| Compound | Case | Method | Remark | Result |
|---|---|---|---|---|
| uncovered (111) face of aluminum | C atom (in C6H5CoO; bonded to O and Co) of the adsorbed product of the step CoCp(CO)2 → Co(C5H5)(CO)* + CO*, at a coverage of 0.91/nm² | r2SCAN+rVV10 | the product may have lower forms | internuclear distance of the carbon-oxygen bond 1.17 Å; internuclear distance of the carbon-cobalt bond 1.70 Å; height along the surface normal, measured from the adsorbate-free slab's topmost heavy atom 2.3 Å |
| bare monoclinic HfO2(-111) | C atom (bonded to O, and to Hf of the surface) of intact adsorbed CO, coverage 0.76 per nm² | r2SCAN+rVV10 | - | internuclear distance of the carbon-oxygen bond 1.12 Å; d(C–Hf_surf) 2.50 Å; height along the surface normal, measured from the adsorbate-free slab's topmost heavy atom 1.3 Å |